Calculated properties

Q: What does r2SCAN give for the (101) surface of Fe8Co2Ga (C2/m)?
A: The work function is 3.9 eV.